N on O's site with added F near the interface of amorphous Al2O3 on amorphous InGaZnO4, 6.5 Å into the amorphous InGaZnO4 from interface 1 by HSE06 hybrid DFT (remark: one site in one model; includes a wider rearrangement of the stack; an unsure charge correction; its depth differs with its charge; not checked against measurements) → F binding energy relative to interstitial F 6.3 Å into a-InGaZnO4, positive if bound, E_F at the VBM of a-InGaZnO4 1.27 eV, E_b (positive if bound) vs. interstitial F 6.3 Å into amorphous InGaZnO4, E_F at mid-gap of amorphous InGaZnO4 2.09 eV